DFT results

DFT-HSE06 run on Cu_i point defect near the interface of a-HfO₂ on a-In₃GaZn₂O₈, in a-In₃GaZn₂O₈, 0.5 Å from interface 2, bonded to 4 O + 1 Zn for q = +3 and 2 O + 1 Zn for q = +1 (remark: one site in one model; this method missed its lab check) finished: isotropic Cu-63 hyperfine coupling constant of the atom with the largest spin density, charge state +2 = -258.0 MHz